DFT results

SevenNet-0 (machine-learned potential) run on CrNRu2Zn in P4/mmm, tetragonal (remark: without LO-TO splitting) finished: top zone-centre optical mode = 464 cm^-1
MACE-MPA-0 (machine-learned potential) run on PdNi7Si8 in Cm (remark: without LO-TO splitting) finished: top zone-centre optical mode = 374 cm^-1
PET-OMAD-S (machine-learned potential) run on Cu3SbSn2 in P4/mmm, tetragonal (remark: without LO-TO splitting) finished: top zone-centre optical mode = 121 cm^-1
SevenNet-l3i5 (machine-learned potential) run on GaScSi2 in P-3m1, trigonal (remark: without LO-TO splitting) finished: top zone-centre optical mode = 348 cm^-1
DFT-r2SCAN run on Ca2EuSn4 in Immm, orthorhombic (remark: without LO-TO splitting) finished: top zone-centre optical mode = 195 cm^-1
MACE-MPA-0 (machine-learned potential) run on Nb7Si in I4/mmm, tetragonal (remark: without LO-TO splitting) finished: top zone-centre optical mode = 255 cm^-1
PET-OMat-S (machine-learned potential) run on SrMg2Hg2 in I4/mmm (remark: without LO-TO splitting) finished: top zone-centre optical mode = 223 cm^-1
SevenNet-l3i5 (machine-learned potential) run on Co4NiPd3 in Immm, orthorhombic (remark: without LO-TO splitting) finished: top zone-centre optical mode = 263 cm^-1
DFT-PBEsol run on Nb2NiRu6Ta3 in P4mm, tetragonal (remark: without LO-TO splitting) finished: top zone-centre optical mode = 230 cm^-1
WC run on Br2I2PbRb2 in I4/mmm, tetragonal (remark: without LO-TO splitting) finished: top zone-centre optical mode = 150 cm^-1
rVV10 run on C8H18N2O4 in C2/m, monoclinic, pressurized to 3 GPa (remark: without LO-TO splitting) finished: top zone-centre optical mode = 3085 cm^-1
DFT-PBEsol run on Al5Sb3Se3 in Pmm2, orthorhombic (remark: without LO-TO splitting) finished: top zone-centre optical mode = 403 cm^-1
PET-OMat-S (machine-learned potential) run on Ni4CuSe8 in F-43m (remark: without LO-TO splitting) finished: top zone-centre optical mode = 266 cm^-1
PET-OMAD-S (machine-learned potential) run on Mg3PtAu2 in P4/mmm (remark: without LO-TO splitting) finished: top zone-centre optical mode = 284 cm^-1
EAM (force field) run on NiPd2Fe in P4/mmm (remark: without LO-TO splitting) finished: top zone-centre optical mode = 249 cm^-1
DFT-PBEsol run on Ba3MgTa2S9 in P-3m1 (remark: without LO-TO splitting) finished: top zone-centre optical mode = 468 cm^-1
PET-MAD-S 1.6 (machine-learned potential) run on CIn4SSe in Imma, orthorhombic (remark: without LO-TO splitting) finished: top zone-centre optical mode = 513 cm^-1
SevenNet-0 (machine-learned potential) run on MoNb7 in P4/mmm, tetragonal (remark: without LO-TO splitting) finished: top zone-centre optical mode = 179 cm^-1
LDA+SOC run on UNi5 in F-43m (remark: without LO-TO splitting) finished: top zone-centre optical mode = 427 cm^-1
MACE-MPA-0 (machine-learned potential) run on Ti2Nb2Ge3 in R-3m (remark: doubtful: it relaxed to a cell whose proportions differ from the given one's by over 8%; without LO-TO splitting) finished: top zone-centre optical mode = 255 cm^-1
PET-OMat-S (machine-learned potential) run on PtSeTl in C2/m, monoclinic (remark: without LO-TO splitting) finished: top zone-centre optical mode = 214 cm^-1
DFT-PBEsol run on Pd12Re in Im-3, cubic (remark: without LO-TO splitting) finished: top zone-centre optical mode = 235 cm^-1
DFT-PBEsol run on Co2CuTa3 in P4/mmm, tetragonal (remark: without LO-TO splitting) finished: top zone-centre optical mode = 217 cm^-1
DFT-PBEsol run on In5AlP4Sb2 in P3m1 (remark: without LO-TO splitting) finished: top zone-centre optical mode = 414 cm^-1
PET-OMat-S (machine-learned potential) run on Hf2P2PdRu in P-4m2, tetragonal (remark: without LO-TO splitting) finished: top zone-centre optical mode = 295 cm^-1
DFT-PBEsol run on TaMoCo5Cu in P4/mmm (remark: without LO-TO splitting) finished: top zone-centre optical mode = 267 cm^-1
DFT-PBEsol run on Al4NiRh2 in R-3m, rhombohedral (remark: without LO-TO splitting) finished: top zone-centre optical mode = 358 cm^-1
PET-OMat-S (machine-learned potential) run on Ca2O6PSb in Cmcm, orthorhombic (remark: without LO-TO splitting) finished: top zone-centre optical mode = 1059 cm^-1
SevenNet-0 (machine-learned potential) run on LiPd2 in Fd-3m, cubic (remark: without LO-TO splitting) finished: top zone-centre optical mode = 300 cm^-1
DFT (LDA) run on F3HLi4 in Pm-3m, cubic (remark: without LO-TO splitting) finished: top zone-centre optical mode = 975 cm^-1
SevenNet-l3i5 (machine-learned potential) run on GaMn4Si3 in R3, rhombohedral (remark: without LO-TO splitting) finished: top zone-centre optical mode = 391 cm^-1
rVV10 run on C7H8O2Te in P-1, triclinic (remark: without LO-TO splitting) finished: top zone-centre optical mode = 3146 cm^-1